Q: What does PBEsol, at 300 K with vibrations give for Ni$_2$H$_3$ in P-3m1, trigonal?
A: The mean atomic volume at T = 300 K from the PBEsol functional with lattice vibrations is 5.95 Å³ per atom.

Task: estimate the HSE06 result for natroxalate (Na$_2$C$_2$O$_4$).
Answer: calculated minimum direct band gap 5.20 eV

Task: estimate the r²SCAN result for Rb4WRe2O12 in C2.
Answer: E$_{form}$ -2.13 eV atom⁻¹

Q: What does a calculation of effective masses (r²SCAN on HSE06's structure, without spin-orbit coupling) give for MoZnBa$_2$O$_6$ in Fm-3m, cubic?
A: The splitting between the spin-up and spin-down valence band maxima is 0.00 eV.

Task: estimate the linear response in PBEsol result for AlPdCaSi in Cmcm, orthorhombic.
Answer: electron-phonon coupling strength 0.47

Task: estimate the r²SCAN+rVV10 result for LiAc2O2(PO4) in P2/c.
Answer: atomic volume 14.4 Å³ per atom

Task: estimate the r²SCAN, averaged at 300 K result for Ba2Mn2SbAsF2 in P4mm.
Answer: average hole effective mass 0.56 m_e

Task: estimate the GGA-PBE result for Ni$_2$Mg$_2$B$_3$C$_2$ in I4/mmm, tetragonal.
Answer: atomic volume 10.6 Å³ per atom

Q: What does GGA-PBEsol give for Co3Cu2Be2Al2 in I4/mmm?
A: The minimum eigenvalue of the electron-phonon resistivity tensor ρ$_e$-ph at 300 K is 4.60 μΩ·cm, the ratio of the largest to the smallest principal resistivity is 1.23, the phonon-limited electrical resistivity at 77 K from the Ziman formula is 0.48 μΩ·cm, the phonon-limited TCR at 300 K is 0.42 % per K, the Drude relaxation time at 300 K is 43.1 fs and the plasma frequency (PBEsol) is 4.81 eV.

Task: estimate the r²SCAN with spin-orbit coupling result for AcN in Fm-3m, cubic.
Answer: signed inversion gap at the r2SCAN level (positive if normal, negative if inverted) -0.24 eV

Q: What does r²SCAN give for Co$_2$Y$_2$Ca in R-3m, rhombohedral?
A: The magnetization M is 0.00 μB per atom.

Task: estimate the r²SCAN result for BiSr$_3$Br$_3$ in Pm-3m, cubic.
Answer: atomic volume 38.8 Å³ per atom

Task: estimate the r²SCAN+rVV10 result for Mg$_3$SbN in P6$_3$/mmc, hexagonal.
Answer: E$_{form}$ -0.62 eV atom⁻¹

Q: What does r²SCAN give for Mo$_2$LuCsO$_8$ in P-3m1, trigonal?
A: The optical permittivity ε$_{opt}$ is 2.83, the wavenumber of the lowest optical phonon at the Γ point is 34 cm-1 and the maximum zone-center phonon frequency with LO-TO splitting is 975 cm-1.

Task: estimate the rev-vdW-DF2 result for CsNa2BP2 in I4/mmm.
Answer: atomic volume 27.0 Å³ per atom

Q: What does r²SCAN give for Cd$_2$CaLi in Fm-3m, cubic?
A: The magnetization M is 0.00 μB per atom.

Q: What does r²SCAN+rVV10 give for Ca2PCl in R-3m?
A: The m*$_{DOS}$,e is 1.18 m_e, the smallest principal value of the conduction-band effective mass tensor is 0.47 m_e, the maximum directional electron effective mass is 0.51 m_e, the splitting between the lowest and next conduction bands at the conduction band minimum is 1.78 eV, the hole density-of-states effective mass is 3.07 m_e and the smallest principal effective mass of holes is 1.65 m_e.

Task: estimate the r²SCAN result for Ru$_2$PaP$_2$ in P-3m1, trigonal.
Answer: atomic volume 17.1 Å³ per atom

Task: estimate the r²SCAN, static, by perturbation theory result for KTaO$_4$H$_2$ in Ama2, orthorhombic.
Answer: powder d$_{eff}$ in the static limit 4.70 pm/V and zero-frequency NLO coefficient d for co-polarized fields, maximized over direction 7.93 pm/V

Q: What does r²SCAN give for syngenite K$_2$Ca(SO$_4$)$_2$·H$_2$O?
A: The magnetization M is 0.00 μB per atom.

Task: estimate the r²SCAN result for Cu2Si3P5 in Imm2.
Answer: mass density 3.43 g/cm³, energy above the convex hull of competing phases 17 meV atom⁻¹, atomisation energy per atom 4.12 eV atom⁻¹ and density of states at the Fermi energy 0.18 per eV per atom

Q: What does HSE06 give for AgLi$_3$S$_2$ in Ibam, orthorhombic?
A: The E$_{form}$ is -1.13 eV atom⁻¹.

Q: What does r²SCAN give for α-SnPbF$_4$ in P4/nmm, tetragonal?
A: The magnetization M is 0.00 μB per atom.

Task: estimate the HSE06 result for Hg$_2$SiTe$_4$ in I-4, tetragonal.
Answer: calculated minimum direct band gap 1.26 eV